First-principles data

alpha-cristobalite SiO₂(101) with a surface Cl concentration of 4.9 atoms nm⁻², reaction Cl* + SiMe3(NMe2) → NMe2* + SiMe3Cl (SiMe3(NMe2) = (dimethylamino)trimethylsilane), 1.63 nm² cell, gas at 10 Pa by transition-state theory on rev-vdW-DF2//r2SCAN+rVV10 (remark: this method missed its lab check on sticking probabilities) => log10 of the net rate per site in s⁻¹ at 150 °C, for this reaction in the absence of competing ones -19.6, log10 of the net rate per site in s⁻¹ at 250 °C, for this reaction in the absence of competing ones -16.5, log10 of the net rate per site in s⁻¹ at 350 °C, for this reaction in the absence of competing ones -14.4, log10 of the net rate per site in s⁻¹ at 450 °C, for this reaction in the absence of competing ones -12.8
zinc-blende InP (space group F-43m), vacancy of In, net spin 1 μB at charge 0 and 2 μB at charge -1, in a metastable form at charge 0 by HSE06 hybrid DFT (remark: the same atoms are lower as another defect; may be a broken-symmetry spin state; the spin is unsure; from an extrapolated curve; such values missed their lab check) => Franck–Condon relaxation energy in charge state 0 after a vertical transition from charge state -1 0.30 eV, S_HR in charge state 0, from the geometry of charge state -1 25
C54 TiSi2 (space group Fddd), Cr on Ti's site by r2SCAN meta-GGA (remark: not checked against measurements) => P_min, lowest principal value of the elastic dipole tensor P_ij (P > 0 for expansion) -7.7 eV, P_2, elastic dipole tensor eigenvalue with P_1 ≤ P_2 ≤ P_3 (positive for expansion) -7.1 eV, elastic dipole tensor, max. principal value (> 0 for expansion) -6.0 eV
amorphous HfO₂ surface bearing 6.7 OH groups per nm², reaction O-H* + Hf(MeCp)2Me2 → O-Hf(MeCp)2Me* + CH4 (Hf(MeCp)2Me2 = dimethylbis(methylcyclopentadienyl)hafnium) at a full inhibitor layer of butanethiol (bound by BuSH + OH* → C4H9S* + H2O; 3.3 per nm²), less one molecule per cell,, 1.19 nm² cell by optB88-vdW//r2SCAN+rVV10 (remark: not checked against measurements; one patch of a glass that a learned potential made) => transition-state energy relative to the separated reactants -0.69 eV, E_a from the adsorbed state 0.48 eV, E_TS(inhibited) − E_TS(uninhibited), each at its best site -0.10 eV, final-state energy with products adsorbed, relative to reactants at infinite separation -2.92 eV, ΔE_r for non-interacting reactants going to non-interacting products -2.83 eV
CsCl-type ZnSc, r2SCAN structure by r2SCAN meta-GGA => G/A (ballistic) across (001) 0.645 ×10¹⁵ S/m², G/A (ballistic) across (110) 0.727 ×10¹⁵ S/m², G/A (ballistic) across (111) 0.741 ×10¹⁵ S/m²
gaseous LaH2(OH), name: dihydrido(hydroxo)lanthanum by binary-encounter-Bethe (BEB) theory on Hartree-Fock orbitals with an ωB97M-V threshold (remark: not checked against measurements; Hartree-Fock's electronic state may differ from DFT's) => k_iz (Maxwellian, T_e = 2 eV) 6.8e-16 m³/s, k_iz (Maxwellian, T_e = 3 eV) 4.1e-15 m³/s, k_iz (Maxwellian, T_e = 5 eV) 2e-14 m³/s, k_iz (Maxwellian, T_e = 10 eV) 7.9e-14 m³/s
gaseous Ru(dmpd), name: (2,4-dimethylpentadienyl)ruthenium by binary-encounter-Bethe (BEB) theory on Hartree-Fock orbitals with an ωB97M-V threshold (remark: not checked against measurements; Hartree-Fock's electronic state may differ from DFT's) => maximum total ionisation cross section by electron impact 23.7 Å², electron energy at the ionization cross section maximum 72 eV
reaction Ru(Me-amd)2(CO)2* + O* → Ru(Me-amd)2(CO)* + CO2* on Ru(0001), Me-amd: N,N'-dimethylacetamidinate by harmonic transition-state theory on r2SCAN+rVV10//rev-vdW-DF2 (remark: the same calculation in rev-vdW-DF2 missed its lab check on barriers; only an estimate, as no saddle converged) => log10(k_f/s⁻¹) at 200 °C, per site at unit coverages -1.6, log10(k_f/s⁻¹) at 300 °C, per site at unit coverages 0.9, log10(k_f/s⁻¹) at 400 °C, per site at unit coverages 2.6, lg(k_rev/s⁻¹) at 300 °C, site-normalised, unit coverages 2.6
4H-silicon carbide (space group P6₃mc, no. 186), carbon-site tungsten (WC), on the 2b site with 4 Si neighbours at a mean 1.88 Å by r2SCAN meta-GGA (remark: the spin is unsure) => number of unpaired spins in charge state +3 1, number of unpaired spins in charge state +2 0.0, number of unpaired spins in charge state +1 1, number of unpaired spins in charge state 0 0.0, number of unpaired spins in charge state -1 1, m_loc(W), q = +3, PAW-sphere projection 0.62 μ_B
amorphous In-Ga-Zn oxide (In:Ga:Zn = 2:1:1), O atom (neighbours Zn at 1.86 Å (which has 3 O), In at 2.19 Å (5 O), In at 2.28 Å (5 O), In at 2.47 Å (6 O); 3.86 Å from the defect) at an O vacancy (charge 0; the missing O was bonded to 3 In and 1 Ga; nearest metals In at 1.5 Å, In at 1.9 Å, Ga at 2.4 Å, In at 2.8 Å and Zn at 3.2 Å) by r2SCAN with a full core hole (remark: such values missed their lab check; a learned potential made the glass; includes a lasting rearrangement of the glass) => defect-induced shift of the same atom's O K-edge onset 0.14 eV, O K-edge XAS centroid shift vs. the same atom in the defect-free structure -0.53 eV
O vacancy with added F near the amorphous Al₂O₃/amorphous InGaZnO₄ interface, 0.2 Å into the amorphous InGaZnO4 from interface 1 by r2SCAN meta-GGA (remark: one site in one model; not checked against measurements) => detachment energy of fluorine as a free atom, with the charge state staying at +1 6.11 eV
wurtzite Al₀.₆₇Sc₀.₃₃N doped with 2.08% La on the cation sites, stress-free, one quasi-random Al31Sc16LaN48 cell by HSE06 hybrid DFT => clamped static relative permittivity perpendicular to the c axis 9.67, static dielectric constant parallel to c at constant strain, ε_∥^S 13.40
zinc(II) oxide (space group P6₃mc, no. 186), wurtzite structure, in tension along [2-1-10], other stresses relaxed by r2SCAN meta-GGA (remark: on a k-mesh that may miss the band edges) => calculated band gap at 0% tensile strain 1.23 eV, calculated band gap at 1% tensile strain 1.22 eV, calculated band gap at 2.5% tensile strain 1.20 eV, calculated band gap at 5% tensile strain 1.17 eV, calculated band gap at 7.5% tensile strain 1.16 eV, calculated band gap at 10% tensile strain 1.15 eV
gas-phase reaction MoF5(NMe2) → MoF5 + NMe2 by PBE0-D3(BJ) (remark: not checked against measurements) => bond dissociation enthalpy at 298 K 191.3 kJ/mol, entropy of reaction at 298 K and 1 bar 195 J/(mol K)
free-standing (100) slab of monoclinic (P21/c) Hf₀.₅Zr₀.₅O₂ with 6 cation layers, Hf and Zr in alternate planes, bare by HSE06 on r2SCAN+rVV10 geometries (remark: not checked against measurements) => surface energy σ (mean of both faces) 1.72 J/m2, energy measured from that of the bulk P21/c monoclinic structure 489.4 meV per cation, absolute value of the vacuum-level discontinuity across the film 0.00 eV
interstitial C solute atom at the Σ27 asymmetric grain boundary of bcc Mo, (1 4̄ 1)/(1̄1 4̄ 5), 35.4°, site ranked 28 of 67 from the most stable by a learned potential, 0.79 solute atoms per nm² by r2SCAN meta-GGA (remark: not checked against measurements) => segregation energy E_seg, referenced to the lowest-energy site in bulk Mo (negative means segregation is favorable) -1.09 eV
amorphous InGaZnO_x (In/Ga/Zn molar ratio 4/1/1), O atom (neighbours In at 2.06 Å (which has 5 O), In at 2.12 Å (5 O), In at 2.14 Å (5 O); 2.24 Å from the defect) at an O vacancy (charge +2; the missing O was bonded to 4 In; nearest metals In at 2.3 Å, In at 2.3 Å, In at 2.5 Å, In at 2.6 Å and Ga at 3.7 Å) by r2SCAN meta-GGA (remark: such values missed their lab check; a learned potential made the glass) => ¹⁷O C_Q 5.65 MHz, EFG tensor asymmetry 0.03
fourth transition state in the aqueous cleavage of the Si-Si bond of SiH2(OH)-Si(OH)3 (a cluster model of silicon) by HF2⁻, 3 further explicit waters, etchant at 1 mol/L, associative path; at this point: H transfer by ωB97M-V/SMD//B3LYP-D4 => IAO partial charge of the central Si 1.46 e, intrinsic atomic orbital (IAO) charge of the departing silicon 0.82 e
amorphous SiO2 on amorphous InGaZnO4, O vacancy with added H (charge +2; spin moment 1 μB; 1.4 Å into the amorphous InGaZnO4 from the interface; nearest its centre are H at 0.0 Å, O at 1.0 Å and O at 2.5 Å) in a stack by PBEsol on HSE06 geometries (remark: atoms' shifts narrowly missed their lab check; one small model of the interface; includes a wider rearrangement of the stack; atoms move off their sites; the passivant doesn't stay bonded at the defect) => initial-state O 1s core-electron binding energy shift (ΔCEBE) induced by the defect on one atom lying 3.3 Å from its centre, the higher in value of 2 classes at that radius 0.48 eV, initial-state contribution to the defect-induced O 1s binding-energy shift of an atom 3.4 Å from the defect's center -0.39 eV, initial-state contribution to the defect-induced O 1s binding-energy shift of an atom 3.5 Å from the defect's center 0.23 eV, initial-state contribution to the defect-induced Si 2p binding-energy shift of an atom 3.6 Å from the defect's center 0.77 eV
amorphous In-Ga-Zn oxide (In:Ga:Zn = 1:3:2), Ga atom (bonded to 4 O at 1.83 to 1.84 Å), defect-free, quenched sample 2 by r2SCAN meta-GGA (remark: such values missed their lab check; a learned potential made the glass) => ⁷¹Ga quadrupolar coupling constant C_Q 12.6 MHz, EFG tensor asymmetry 0.64
isolated neutral N–V atom pair, lowest electronic state found, classical scattering by the repulsive part of the potential, by centre-of-mass energy by scalar-relativistic ωB97M-V (remark: not checked against measurements) => σ_m at 100 eV 1.90 Å², σ_m at 300 eV 1.14 Å², σ_m at 1000 eV 0.531 Å², σ_m at 3000 eV 0.215 Å²
H_i in an amorphous-SiO₂ stack bounded by Ru(0001) electrodes, with 1.1 more O atoms per nm², 1.1 Å from the electrode's outer plane at interface 1, 10.5×10¹³ per cm² by HSE06 hybrid DFT (remark: one site in one model; run without spin) => Bader charge transfer from defect to electrode, in electrons gained by the electrode -0.27, Bader partial charge of H -0.27 e
the gas-phase reaction WCl5 + SiH(OSiH3)3 → WHCl4 + SiCl(OSiH3)3, second reactant: a molecular model of a hydride; surface modeled: silica by ωB97M-V//ωB97X-D3(BJ) (remark: not checked against measurements; strong spin-orbit coupling is left out) => activation enthalpy ΔH‡ at 298 K for the doublet pathway from isolated reactants 34.4 kJ/mol
gaseous V(CF3)Cl3, name: trichloro(trifluoromethyl)vanadium by ωB97M-V//ωB97X-D3(BJ) => cation energy change on optimisation from the neutral molecule's geometry -0.34 eV, energy of the relaxed anion relative to the anion at the neutral geometry -0.56 eV
O vacancy in the vicinity of the a-HfO₂/a-La₂O₃ interface, 3.5 Å into the amorphous La2O3 from interface 2, at a site bonded to 4 La by r2SCAN meta-GGA (remark: one site in one model; the glass itself may hold the carrier; a lower electronic state wasn't relaxed; includes a wider rearrangement of the stack; not converged with the cell's size; the same calculation in HSE06 missed its lab check) => thermodynamic transition level ε(+1/0) relative to the valence band maximum of amorphous La₂O₃ 3.11 eV
amorphous InGaZnO4 (cooled at 3 K/ps), In atom (bonded to 5 O; to 6 O without the defect; 2.64 Å from the defect) at an O vacancy (charge 0; the missing O was bonded to 3 In and 1 Zn; nearest metals Zn at 1.7 Å, In at 1.8 Å, In at 2.6 Å, In at 3.1 Å and In at 3.3 Å) by r2SCAN meta-GGA (remark: such values missed their lab check, which had only other elements; a learned potential made the glass) => ¹¹⁵In quadrupolar coupling constant C_Q -109 MHz, EFG tensor asymmetry 0.21
hydroxylated monoclinic ZrO2(-111), with 4.5 bridging OH per nm², reaction Ru(dmbd)(CO)3 → RuC9H10O3* (in which its C bonds to the surface's O; Ru(dmbd)(CO)3 = tricarbonyl(2,3-dimethylbutadiene)ruthenium), 1.33 nm² cell by ωB97M-V//r2SCAN+rVV10 (remark: not checked against measurements) => ΔE_r for forming the adsorbed products from the non-interacting reactants, with the surface annealed -0.72 eV
Pca2₁ HfO₂ with 3.12% Mg on cation sites, compensated by vacancies on 1.56% of O sites, (111) film at +1% biaxial strain, one quasi-random Hf31MgO63 cell, single domain, axis 1 the long one and 3 along the polarization as counted from fluorite by r2SCAN+rVV10 (remark: not checked against measurements) => elastic stiffness constant C44 88 GPa, elastic stiffness constant C55 81 GPa, elastic stiffness constant C66 122 GPa
lone W ad-atom on Au(111) by r2SCAN+rVV10 => nearest Au neighbor distance in the transition-state geometry of the most favorable hop 2.57 Å, height above the topmost atom of the clean surface at the saddle point of the lowest-barrier hop 1.81 Å, Bader charge at the saddle point of the lowest-barrier hop 0.70 e, unsigned Hirshfeld spin moment of the adatom in the transition state for the easiest hop 3.51 μ_B
amorphous In-Ga-Zn oxide (In:Ga:Zn = 1:1:2), O atom (neighbours Zn at 1.95 Å (which has 5 O), Zn at 1.98 Å (4 O), In at 2.13 Å (4 O), Zn at 2.13 Å (4 O); 3.34 Å from the defect) at an O vacancy (charge +1; the missing O was bonded to 2 In and 2 Zn; nearest metals Zn at 1.9 Å, In at 2.0 Å, In at 2.5 Å, Zn at 3.0 Å and Ga at 3.4 Å) by HSE06 on r2SCAN geometries (remark: not checked against measurements; a learned potential made the glass; this form is never the stable one in HSE06) => ¹⁷O isotropic hyperfine coupling constant -49.6 MHz, ¹⁷O hyperfine principal value (smallest in magnitude) -36.6 MHz, intermediate-magnitude ¹⁷O A-tensor principal component -36.8 MHz, oxygen-17 principal hyperfine parameter A of largest magnitude -75.4 MHz
MgO with the sodium chloride structure, (111) film clamped to the lattice of TiN, space group R-3m by DFT-LDA (remark: not checked against measurements; functionals give different space groups) => calculated E_gap 4.98 eV
O at an interstitial site in amorphous In-Ga oxide (In:Ga = 2:1 at. ratio), at a site where it rests at charge 0 as a peroxide ion, with O bonded to In at 2.26 Å, In at 2.35 Å, and O bonded to Ga at 1.93 Å, In at 2.21 Å, In at 2.40 Å, Fermi level at the conduction band minimum, against ½O2 by r2SCAN meta-GGA (remark: a learned potential made the glass; not checked against measurements, and a related check on crystals missed; one site in one model; includes a lasting rearrangement of the glass) => formation energy of the defect in the -2 charge state -1.06 eV